Simulation summary

* amorphous indium gallium zinc oxide with an atomic ratio of In:Ga:Zn = 4:1:1, In atom (bonded to 6 O; 3.49 Å from the defect) at interstitial H (charge -1; as H on metal; nearest metals In at 1.8 Å, In at 3.1 Å, In at 3.4 Å, In at 3.5 Å and In at 3.5 Å): HSE06 on r²SCAN geometries (remark: such values missed their lab check, which had only other elements; a learned potential made the glass; usually not the lowest form at this charge) quadrupole coupling C_Q of ¹¹⁵In -208 MHz
* interstitial H in amorphous In-Hf oxide (In:Hf = 5:1), 155-atom sample no. 6: DD-PBE0 + transition-state theory with r²SCAN prefactors (remark: a learned potential made the glass; the activation energy is too high, to judge by measurements on In-Ga-Zn oxides) activation energy of the defect's diffusivity (charge +1, 100 to 400 °C) 1.65 eV, log10 of the diffusivity's Arrhenius prefactor in cm²/s (charge +1, 100 to 400 °C) 0.2
* monoclinic InGaZnO₄ (IGZO) [P2/m], Li(Zn)-Fᵢ associate, cation-ordered structure, total magnetic moment 2 μB for q = 0 and 1 μB for q = -1: HISS (remark: the same atoms are lower as another defect) mass-weighted displacement ΔQ between the charge states (0/-1) 3.79 amu^½ Å, largest displacement of an atom between the charge states (0/-1) 0.23 Å
* hydroxylated (0001) surface of wurtzite ZnO with 5.6 bridging OH groups per nm², N atom (bonded to 2 C and Hf; one of 2 alike) of intact adsorbed HfCp(NMe2)3, θ = 0.92 nm⁻²: PBEsol ΔSCF on r²SCAN+rVV10 geometries (remark: not checked against measurements; the slab has an unscreened polarization field; partly dissociated, with a bond stretched by over 18%; a bond of the surface opens) core-level N 1s binding-energy shift (relative to N bonded to 2 C and Hf in gaseous HfCp(NMe2)3, a mean over 3 such atoms) -2.84 eV